transition-state theory on r²SCAN+rVV10 predicts that a single Ru adatom on Cu(111) with Si in a quarter of its top layer (remark: not checked against measurements; a lower route may have been missed; functionals disagree on its spin; the added element's arrangement is assumed; the prefactor is assumed, and may be tenfold off) has an exchange rate per path with a surface atom at 25 °C of 0.00050 s⁻¹, an exchange rate per path with a surface atom at 100 °C of 0.80 s⁻¹, an exchange rate per path with a surface atom at 250 °C of 3600 s⁻¹ and an exchange rate per path with a surface atom at 400 °C of 380000 s⁻¹.